First-principles data

Y₂InSn₃ in Cmmm by r²SCAN → colour CIELAB (L*) 80, colour CIELAB (a*) 2, colour CIELAB (b*) 0.00, colour CIELAB (C*) 2
Nd2O2Se in P-3m1 by r²SCAN → bulk over shear modulus 1.87, longitudinal sound speed 5.22 km/s, transverse sound speed 2.91 km/s, mean sound speed 3.24 km/s, Debye temperature 358 K, minimum lattice thermal conductivity 0.85 W/(m K)
Mn₇Sb(PO₄)₁₂ in P1 by HSE → theoretical least direct gap 0.30 eV
RuIr in Pmmn, 99Ru Mössbauer spectrum by r²SCAN → isomer shift against Ru metal (Ru) -0.11 mm/s, quadrupole coupling (Ru) 0.00 mm/s, field gradient Vzz (Ru) -0.028 ×10²¹ V/m², field gradient's asymmetry (Ru) 0.50